Computed values

CdZn3S3Se (Cm), neutral S-on-Se antisite, 32-atom cell
functional: HSE
theoretical widest gap in the density of states around E<sub>F</sub>: 2.632 eV
theoretical E<sub>LUMO</sub> − E<sub>HOMO</sub>: 2.632 eV

Mg<sub>2</sub>O<sub>2</sub>S<sub>3</sub>Zn<sub>3</sub> (P1)
functional: GGA-PBEsol
formation energy per atom: -1.39 eV/atom

W2PdPt5 (C222)
functional: SOGGA
N(E) within ~0.4 eV of E<sub>F</sub>: 0.642 states/eV per atom
ΔE<sub>mix</sub> vs. I4/mmm WPd<sub>3</sub> and I4/mmm WPt<sub>3</sub>: -10.66 meV atom⁻¹

NaRhF6 (Fm-3m), (001) surface, 8.3 Å film
functional: DFT-LDA
remark: doubtful: it includes the strain energy of another functional's geometry
surface energy γ: 0.24 J/m^2

GeLaPtSi(1 1 0) (P2<sub>1</sub>/m), 9.0-Å-thick slab
functional: GGA-PBEsol
E<sub>vac</sub> − E<sub>F</sub>: 3.66 eV

ZrNbW2N4 (P-6m2)
functional: r2SCAN+SOC
N(E) within ~0.2 eV of E<sub>F</sub>: 0.197 states/eV per atom

CrW(0 0 1) (Imma), 4.3-Å-thick slab
functional: HSE
remark: doubtful: it includes the strain energy of another functional's geometry
surface energy γ: 3.52 J/m^2

GeLa<sub>6</sub>S<sub>2</sub>Te<sub>3</sub> (C2/m), Te-site I (ITe) (site 2 of 2), 1 out of 9
functional: SCAN+rVV10
N(E) within ~0.4 eV of E<sub>F</sub>: 0.441 states/eV per atom